Computed values

formula; space group; case; functional; remark; result
m-zirconia; -; Sr substituting for Zr paired with C substituting for O (Sr_Zr–C_O), charge +1, spin 1/2, on the O site with 3 Zr at a mean 2.09 Å, about C1 symmetry, nucleus: O with 1 C at 1.44 Å and 4 Zr at 2.24 to 2.71 Å, 1.44 Å from the atom with the most spin; PBEsol on HSE06 geometries; this charge is never the stable one; "isotropic ¹⁷O hyperfine constant A_iso -2.40 MHz; electron–nuclear dipolar coupling constant T for ¹⁷O (A∥ = A_iso + 2T) -8.01 MHz; ¹⁷O nuclear quadrupole coupling e²Qq/h -6.07 MHz; spin density integrated over the atom's Voronoi cell 0.061 electrons"
monoclinic hafnium oxide; P2_1/c, No. 14; S substituting for O paired with Nb substituting for Hf (S_O–Nb_Hf), in its lowest form at each charge; DD-r2SCAN; "the supercell may bias an open shell's anisotropy; not checked against measurements"; "minimum principal component of the elastic dipole tensor for q = 0 (positive = expansive) -4.4 eV; P2 (q = 0), elastic dipole tensor eigenvalue with P1 ≤ P2 ≤ P3 (positive for expansion) 5.0 eV; highest principal component of the elastic dipole tensor, P_max (charge state 0, positive for expansion of the host) 20.0 eV"
oxygen interstitial close to the amorphous HfO2/amorphous In2O3 interface; -; 3.4 Å into the amorphous HfO2 from interface 2, bonded to 3 Hf + 1 O at charge 0, bonded to 3 Hf at charge -2; HSE06; "one site in one model; a metastable level; its depth differs with its charge; this method missed its lab check; includes rebonding"; "vertical CTL (-2 → -1) referenced to the VBM of a-In2O3 0.64 eV; relaxation energy after the vertical transition from charge -2 to -1 1.33 eV; offset ΔQ of the potential energy minima in the configuration coordinate diagram, -1/-2 10.9 amu^½ Å"
MgO(100)-supported Zn_6 cluster (bare support); -; lowest form found, unreacted with the surface; rev-vdW-DF2; "the same calculation in r2SCAN+rVV10 missed its lab check; a larger cell may hold a lower, longer shape"; "binding energy per atom relative to isolated adatoms (positive = bound) 0.17 eV; energy required to detach a single atom from the cluster onto the bare surface as an isolated adatom 0.21 eV; energy per atom relative to the bulk metal 0.77 eV; per-atom atomisation energy of the adsorbed cluster into gas-phase atoms, leaving the clean slab 0.33 eV; E_frag (4 + 2 atoms, fragments adsorbed) 0.34 eV; E_frag (3 + 3 atoms, fragments adsorbed) 0.49 eV"
near-interfacial V_O in an amorphous HfO2/Al2O3 bilayer, both layers amorphous; -; 1.9 Å into the amorphous Al2O3 from interface 1, at a site bonded to 3 Al; HSE06; "one site in one model; a metastable level; this method missed its lab check"; "(+1/0) charge transition level above the VBM of amorphous HfO2 3.45 eV; energy from the +1/0 transition level up to the amorphous HfO2 CBM 2.10 eV; (+1/0) charge transition level above the VBM of amorphous Al2O3 3.53 eV; energy from the +1/0 transition level up to the amorphous Al2O3 CBM 1.91 eV"
Al(N(CH3)2)3 adsorbed on Al/Cu-terminated η2-CuAl(001) (axes b < c < a); -; -; detailed balance with unit sticking on rev-vdW-DF2; this method missed its lab check on binding energies; "log10(k_des/s⁻¹) at 200 °C -12.4; log10(k_des/s⁻¹) at 300 °C -6.9; log10(k_des/s⁻¹) at 400 °C -3.1"
α-cristobalite SiO2(101) with a single-silanol density of 4.9 nm⁻²; -; "band of the Si-O stretch of O bonded to Mo and Si (mixed with the Mo-O stretch of O bonded to Mo and Si; one mode per cell) at the reacting site after the step O-MoCl4* + H2S → O-MoCl3(SH)* + HCl (earlier: MoCl5 binds at O-H and loses Cl as HCl), 1.6 nm² cell"; PBEsol; "such values missed their lab check in r2SCAN+rVV10; the product may have lower forms"; vibrational frequency in the harmonic approximation 949 cm⁻¹
alpha-Al2O3; R-3c; La on Al's site next to Mg on Al's site, charge 0, spin 1/2, about C1 symmetry, nucleus: La with 10 O at 2.14 to 3.01 Å, part of the defect, 4.1 Å from the atom with the most spin; DD-PBE0 on HSE06 geometries; -; spin density integrated over the atom's Voronoi cell 0.031 electrons
aluminum nitride; -; Al-on-N antisite defect (Al_N), net spin 2 μB at charge 0 and 1 μB at charge -1; HSE06; such values missed their lab check; "reorganization energy in charge state 0, from the optimized geometry of charge state -1 0.68 eV; SHR in charge state 0, from the geometry of charge state -1 13; ħω_eff, charge state q = 0, along the 0/-1 configuration coordinate 42 meV; reorganization energy in charge state -1, from the optimized geometry of charge state 0 0.67 eV; SHR in charge state -1, from the geometry of charge state 0 13; ħω_eff, charge state q = -1, along the 0/-1 configuration coordinate 42 meV"
non-crystalline In-Ga oxide of metal composition In:Ga = 1:5; -; "O atom (bonded to 1 In and 2 Ga; 3.86 Å from the defect) at an O vacancy holding two H (charge 0; as two H on metals; the missing O was bonded to 1 In and 2 Ga; nearest metals Ga at 2.0 Å, In at 2.0 Å, Ga at 2.4 Å, Ga at 3.0 Å and Ga at 3.2 Å)"; r2SCAN; "such values missed their lab check; a learned potential made the glass"; "¹⁷O C_Q 5.55 MHz; asymmetry ηQ of the quadrupole coupling tensor 0.23"
non-crystalline Ga-Zn oxide of metal composition Ga:Zn = 1:1; -; "Ga atom (bonded to 4 O; 3.87 Å from the defect) at an O vacancy holding two H (charge 0; as two H on metals; the missing O was bonded to 2 Ga and 1 Zn; nearest metals Ga at 1.8 Å, Zn at 2.0 Å, Zn at 3.0 Å, Zn at 3.1 Å and Ga at 3.2 Å)"; r2SCAN; "not checked against measurements; a learned potential made the glass; includes a lasting rearrangement of the glass; with the core hole its sign may differ"; "initial-state ΔBE(Ga 1s) vs. the Ga mean in the defect-free film 0.11 eV; change in the atom's initial-state Ga 1s binding energy on introducing the defect 0.00 eV"
zinc oxide; -; Al substituting for Zn paired with Ag substituting for Zn (Al_Zn–Ag_Zn), charge +1, spin 1/2, about C1 symmetry, nucleus: O with 3 Zn at 1.94 to 1.99 Å and 1 Ag at 2.13 Å, 2.13 Å from the atom with the most spin; r2SCAN on HSE06 geometries; -; "¹⁷O nuclear quadrupole coupling e²Qq/h -1.46 MHz; spin density integrated over the atom's Voronoi cell 0.100 electrons"